When tetragonal VMo$_{4}$Si$_{10}$ in I4/mmm, No. 139 is calculated with rev-vdW-DF2, the electronic DOS in a window of about ±0.4 eV centered on the Fermi energy is 0.213 states/eV per atom.

We ran EAM (force field) on the (0001) trigonal Ni$_{3}$Cu$_{2}$Al surface in P-3m1, No. 164 (12.3 Å thick) and found that its surface energy is 1.5 J m⁻².

When the (11-20) surface of RuRh2Co in R-3m (5.3 Å film) is calculated with DFT-PBEsol, the work function Φ is 4.7 eV.

We ran DFT (r2SCAN) on the (110) monoclinic Co$_{2}$Pt$_{2}$Ni$_{7}$ surface in C2/m, No. 12 (9.7 Å thick) and found that its electronic DOS in a window of about ±0.2 eV centered on the Fermi energy is 0.936 states/eV per atom, its spin polarization near E$_{F}$ is -70.98 % and its highest spin moment of any atom is 2.199 Bohr magnetons.

When N substituting for C (next to 4 Ta and 2 W) in Ta5WC6 in C2/m (1 in 18) is calculated with hybrid DFT (HSE06) (remark: doubtful: it includes the strain energy of another functional's geometry), the ΔE$_{sub}$ is -0.8 eV.

When an ultrathin sheet of trigonal TaSeTe in P3m1, No. 156 (4-layer-thick film) is calculated with DFT (LDA) (remark: doubtful), the work function Φ is 5.0 eV.

We ran DFT (r2SCAN) on the As$_\text{Ni}$ defect (site 2 of 3) in rhombohedral Ba$_{6}$Ni$_{5}$O$_{15}$ in R32, No. 155 (1 out of 5) and found that its theoretical largest energy gap near the Fermi level is 0.591 eV and its theoretical highest occupied to lowest unoccupied eigenvalue gap is 0.000 eV.

When the (10-10) surface of LuRhSn in P-62m (6.5 Å film) is calculated with hybrid DFT (HSE06), the electronic DOS in a window of about ±0.2 eV centered on the Fermi energy is 0.589 states/eV per atom.

When the V$_\text{Nb}^{0}$ defect in tetragonal NbMoO$_{4}$ in I-4m2, No. 119 (supercell size: 30 atoms, reference: pure elements) is calculated with DFT-PBEsol, the formation energy is 4.4 eV.

When the (100) monoclinic Ti$_{2}$Se surface in C2/m, No. 12 (13.7 Å thick) is calculated with DFT (LDA), the work function Φ is 4.3 eV.

When rhombohedral GeSb$_{3}$ in R-3m, No. 166 is calculated with hybrid DFT (HSE06), the electronic DOS in a window of about ±0.4 eV centered on the Fermi energy is 0.339 states/eV per atom, the C11 is 89.52 GPa, the C12 is 38.67 GPa, the C13 is 18.99 GPa, the C33 is 27.39 GPa and the C44 is -4.45 GPa.

We ran DFT (r2SCAN) on the Cl$_\text{Se}$ defect in tetragonal InAlSe$_{2}$ in I4/mcm, No. 140 (1 out of 16) and found that its electronic DOS in a window of about ±0.4 eV centered on the Fermi energy is 0.046 states/eV per atom.

We ran DFT (r2SCAN) on the (11-20) hexagonal GaAl$_{5}$ surface in P-6m2, No. 187 (5.7 Å thick) and found that its surface energy is 0.9 J m⁻².

We ran WC on the (110) tetragonal Al$_{2}$SiS surface in I-42d, No. 122 (11.7 Å thick) and found that its electron affinity (EA) is 4.4 eV.

We ran DFT-PBEsol on HgZnSTe in Cm (remark: doubtful: the gap is so narrow that the bands may be crossed or inverted) and found that its theoretical energy gap is 0.0 eV.

When the (010) face of monoclinic strontium dioxide (SrO$_{2}$) in C2/c, No. 15 (5.7 Å thick) is calculated with hybrid DFT (HSE06), the theoretical energy gap is 2.5 eV.